First-principles data

DFT (LDA) predicts that SnAu2Lu2Ge (space group P3m1) (superlattice, 2/2 stacking) has a cell volume per atom of 20.2 Å³ per atom. PET-OMat-S (machine-learned potential) gives ordered Sn0.5Ge0.5Te (space group R3m) (superlattice, 1/1 stacking) a cell volume per atom of 30.7 Å³ per atom. DFT-PBEsol gives Al2SbAs (space group P-4m2) (2 + 2 superlattice) a cell volume per atom of 26.0 Å³ per atom. DFT-PBEsol gives WFe (space group P4/mmm) (superlattice, 3/3 stacking) a cell volume per atom of 13.4 Å³ per atom.